Crystal, System, Method, Remark, Result
"slab model of the orthorhombic Pbcn Hf0.5Zr0.5O2 (101) surface (free-standing, 8 cation layers)", "Miller indices referred to a 4.9 × 5.7 × 5.2 Å cell, alternating Hf and Zr planes, clean surface", HSE06 on r²SCAN+rVV10 geometries, not checked against measurements; it may have no barrier to the lower form; only metastable; the k-mesh can miss a band edge, ionisation energy on the lower-vacuum-level side 7.53 eV; electron affinity (EA) at the higher-vacuum-level face 2.15 eV; calculated band gap Eg (counting any surface states) 5.44 eV
stibnite (antimony sulfide), W at an interstitial site, G0W0 from r²SCAN + r²SCAN+rVV10 relaxation energies, "a lower state may be missing; spin-orbit coupling matters here, and is left out; less sure for a partly filled d or f shell; not converged with the cell's size; not checked against measurements", acceptor level (−/0) above Ev 1.55 eV; transition level (4−/−) above Ev 1.56 eV
reaction Ti(N(CH3)2)2Cl2* → Ti(N(CH3)2)2Cl* + Cl* on Si-terminated C54-TiSi2(111) precovered with 17.6 Ti per nm², slab cell with a surface area of 1.36 nm², rev-vdW-DF2, this method missed its lab check on clean surfaces' barriers; the program warned about an electronic state; an adsorbed state may be short-lived; it may split as it lands, activation energy from the adsorbed reactant 0.22 eV
m-hafnia, "defect pair of Si on the Hf site and Si on the Hf site, spin magnetic moments of 0 and 1 μB in charge states -2 and -3, respectively, metastable in charge state -2", HSE06, one charge is never the lowest (negative U); the pair isn't bound at some charges, triple acceptor level (3−/2−) above Ev 5.47 eV; triple acceptor level (3−/2−) below Ec 0.25 eV